Simulation summary

Compound, Case, Method, Remark, Result
β-Si3N4(0001) with 6.0 NH2 and 6.0 NH per nm², "reaction N-H* + Al(NMe2)3 → N-Al(NMe2)2* + HNMe2 (first ligand exchange), 1.50 nm² cell", HSE06-D3(BJ)//r2SCAN+rVV10, -, E_LUMO of the reacted slab vs. vacuum (any gas-phase product removed) -0.80 eV
anatase TiO2, "nearest-neighbor N_O–Al_Ti pair, charge +1, C1 but nearly Cs symmetry, local vibrational mode: the only one, mainly a stretch of O-N", DFT-r2SCAN, "its lab check passed, but had no case like this", harmonic frequency 1152 cm-1; harmonic frequency ω with nitrogen-15 substituted for the defect's nitrogen-14 atom 1132 cm-1; harmonic LVM frequency with one ¹⁶O located 1.34 Å from the defect N replaced by ¹⁸O 1121 cm-1
interstitial H near the interface of SiO2 on the polar faces of Al0.25Ga0.75N, "2.4 Å into the amorphous SiO2 from interface 1, the metal face, (0001), of Al0.25Ga0.75N against SiO2, bonded to 1 O at charge +1, bonded to 1 Al + 1 Si at charge -1, Fermi level at the VBM of Al0.25Ga0.75N, against H2 molecules", HISS, "one site in one model; the H stays a proton, with its electrons on the stack's own atoms; not checked against measurements", E_f (q = 0) 1.19 eV
amorphous In-Ga oxide (In:Ga = 1:1), "O atom (bonded to 2 In and 1 Ga; 2.69 Å from the defect) at an O vacancy holding one H (charge -1; as H on metal; the missing O was bonded to 2 In and 1 Ga; nearest metals Ga at 1.9 Å, In at 2.3 Å, In at 2.5 Å, In at 3.6 Å and Ga at 3.7 Å)", DFT-r2SCAN, "not checked against measurements; a learned potential made the glass; it may ionize in a larger cell; metals trap two of the electrons, and in HSE06 such forms are almost never as stable as charge +1; without the cell's charged background, about 0.2 eV higher per unit of positive charge; with the core hole its sign may differ", initial-state chemical shift of the O 1s binding energy from its mean in the defect-free film 0.00 eV; initial-state oxygen 1s core-electron binding energy minus that of the same atom without the defect 0.18 eV